Simulation summary

When Rh(C2H4)2Cp adsorbed on Rh(211) precovered with 1.7 (Cp) per nm² (1.78 nm² cell) is calculated with rev-vdW-DF2 (remark: the search may have missed a lower arrangement of the layer), the q_ads (Bader) is -0.38 e, the ΔWF on adsorption is -0.25 eV and the highest harmonic wavenumber of the adsorbate is 3095 cm⁻¹.
When a near-interface C dangling bond (three C–Si back bonds) in model 2 of polar-face 4H-SiC/SiO₂ after F addition (in the 4H-SiC, 0.9 Å away from interface 2 with SiO₂, C face (0001̄)) is calculated with HSE06 (remark: one site in one model), the net spin moment of the cell at charge 0 is 0.00 Bohr magnetons, the shortest bond length of the F atom, to C, charge state 0 is 1.419 angstrom and the intrinsic atomic orbital charge, F atom, q = 0 is -0.31 e.
We ran optB88-vdW//rev-vdW-DF2 on the reaction CH3N(CH3)CH2CH2NCH3* → CH3N(CH3)CH2CH2NCH2* + H* on Al-terminated NiAl(100) (remark: not checked against measurements) and found that its ΔE_r (each adsorbed species calculated separately) is -0.50 eV.
We ran PW6B95-D3(BJ)//ωB97X-D3(BJ) on the protonolysis reaction Hf(CH₃O)₄(g) + HBr(g) → Hf(CH₃O)₃Br(g) + CH₃OH(g) (remark: the same calculation in ωB97M-V missed its lab check on transition metals' reaction enthalpies) and found that its ΔH of reaction at 298 K is -38.9 kJ mol⁻¹.
When the Ga-vacancy pair (Ga_Zn–V_Zn) in InGaZnO₄ in P2/m, #10 (cation-ordered structure, total magnetic moment 1 μB for q = 0 and 0 μB for q = -1) is calculated with r2SCAN + one-dimensional multiphonon theory with HSE06 coupling (remark: one charge is never the lowest (negative U); such values missed their lab check badly, and real capture can be far faster), the direct non-radiative multiphonon capture cross-section for electrons at 300 K, defect initially in charge state 0 is 1.3e-20 cm².
When V_O near the Al₂O₃/Al₀.₂₅Ga₀.₇₅N(0001) interface (4.7 Å into the amorphous Al2O3 from interface 2, the N face, (000-1), of Al0.25Ga0.75N against Al2O3, total charge +1, reaction: H in the O vacancy → the vacancy + H on a nearby anion) is calculated with HISS (remark: one path at one site in one model; not checked against measurements), the barrier for the forward reaction is 3.40 eV, the reverse energy barrier is 0.35 eV and the energy of reaction (final minus initial state) is 3.05 eV.
We ran r2SCAN on HSE06 geometries on the Cl-La pair (Cl_O–La_Zr) in monoclinic ZrO₂ (charge -1, spin 1/2, on the O site with 3 Zr at a mean 2.09 Å, about C1 symmetry, nucleus: Zr with 6 O at 2.05 to 2.30 Å and 1 Cl at 2.49 Å, with the most spin) (remark: hardly checked against measurements for such a metal; much of the isotropic part may be the PAW potential's error; the isotropic part is numerically unsure by about 3 MHz; the orbital term is left out, and may be large; the isotropic part lacks core polarization; in a test radical the isotropic part was over 25% off the all-electron value) and found that its ⁹¹Zr Fermi contact term A_iso is 48.6 MHz.
When an O atom (of a hydroxyl; neighbours Ga at 1.93 Å (which has 5 O), In at 2.23 Å (6 O); H at 0.987 Å; 0.99 Å from the defect) at interstitial H (charge +1; as a hydroxyl; nearest metals Ga at 2.4 Å, In at 2.6 Å, Ga at 2.7 Å, Ga at 3.1 Å and Ga at 3.2 Å) in amorphous In-Ga-Zn-O (In:Ga:Zn = 3:2:1) (1 eV smearing, energy calibration from the experimental ZnO peak position) is calculated with r2SCAN with a full core hole (remark: not checked against measurements; a learned potential made the glass; includes a lasting rearrangement of the glass), the absolute height of the 1st of 3 peaks in the oxygen K-edge absorption spectrum is 1.07 Mb, the σ_peak (O K-edge, 2nd of 3 peaks) is 1.29 Mb and the maximum cross-section of the 3rd of 3 peaks in the O K-edge absorption spectrum is 0.39 Mb.
When the C-Zn pair (C_Al–Zn_Al) in α-Al₂O₃ (charge +3, spin 3/2, about C3 symmetry, nucleus: O with 4 Al at 1.83 to 2.04 Å, 2.72 Å from the atom with the most spin, mean of 3 alike) is calculated with HSE06 (remark: a state with opposed spins is lower; the ground state is unsure), the p-projected spin magnetization within the atom's PAW sphere is 0.023 electrons.
We ran rev-vdW-DF2//r2SCAN+rVV10 on the reaction O-H* + Sn(NMe2)4 → O-Sn(NMe2)3* + HNMe2 (first ligand exchange) on hydroxylated anatase TiO₂(001), OH_t density = 4.7 nm⁻² (t = terminal) (1.28 nm² simulation cell) (remark: not checked against measurements; other bonds change too) and found that its reaction energy from separated reactants to separated products is -1.57 eV, its pre-desorption reaction energy, from separated reactants to adsorbed products is -1.91 eV and its desorption energy E_des (gaseous product) is 0.34 eV.
We ran r2SCAN+rVV10 on the reaction Si-O + CH3OH → Si-OCH3 + H-O of one molecule with one Si-O bond in organosilica glass (SiCOH) with Si:CH3 = 3:1 (model composition Si₃₀C₁₀O₅₅H₃₀) (site selected as typical, Si–O distance 1.6 Å, first shell of 4 O for the attacked Si and 2 Si for the leaving O, Si–O–Si = 147°) (remark: the glass is a bond-switching model; leaves out any barrier to the bond's final parting) and found that its computed transition-state band gap at Γ is 5.88 eV.
We ran r2SCAN+rVV10 on EtSH adsorbed on bare β-Si3N4(10-10) (coverage 0.76 per nm², intact) and found that its surface distortion energy is 0.46 eV, its ΔE_def of the adsorbate is 0.07 eV, its E_int between the deformed adsorbate and surface is -2.36 eV and its nonlocal dispersion contribution to the adsorption energy is -0.27 eV.
We ran r2SCAN+rVV10 on rescaled r2SCAN geometries on one F atom captured by the B monovacancy in TiB₂ in P6/mmm, #191 (fluorine with 3 Ti and 4 B in its coordination shell) (remark: not checked against measurements) and found that its binding energy E_b between the vacancy and the F interstitial (zero-point vibrations omitted, positive if binding is favourable) is 3.53 eV and its trapping energy of interstitial fluorine at the vacancy (positive if trapping is favourable, including r2SCAN zero-point energy) is 3.54 eV.
We ran PBEsol on r2SCAN geometries on Mn migration by the vacancy mechanism in TiSi in Pnma (on Ti's site, paired with a vacancy of Ti, axes b < c < a, rich limits set by the pure elements or spontaneous vacancies, ignoring other compounds) (remark: the same calculation in r2SCAN missed its lab check; diffusion in real samples may be far faster) and found that its activation energy of diffusion with equilibrium vacancies, Ti-rich is 6.38 eV and its activation energy of diffusion with equilibrium vacancies, Si-rich is 4.67 eV.
When HF together with H₃O⁺ cleaving the Si–H bond of Si(SiH₃)F₂–H in water, a silicon cluster model (with 3 extra water molecules treated explicitly, 1 mol L⁻¹ preassembled etchant, via an associative pathway) is calculated with ωB97M-V/C-PCM//B3LYP-D4 (remark: this method missed its lab check), the Gibbs energy change ΔG for forming the prereaction complex from the separated reactants at 25 °C is 39.7 kJ mol⁻¹, the G_rel of the intermediate (adduct, 25 °C, separated reactants as reference) is 64.3 kJ mol⁻¹, the Gibbs free energy of TS2 (Si–H bond cleavage with H transfer) relative to the separated reactants at 25 °C is 80.1 kJ mol⁻¹ and the Gibbs energy ΔG of the post-reactive complex relative to the reactants at infinite separation (25 °C) is -82.6 kJ mol⁻¹.
When an O atom (bonded to 3 Ga at 1.84 to 2.03 Å) in Ga₂O₃ with an amorphous structure (no defects, quench #7) is calculated with LAK on r2SCAN geometries (remark: such values missed their lab check; a learned potential made the glass), the ¹⁷O quadrupole coupling C_Q (eQV_zz/h) is 5.07 MHz.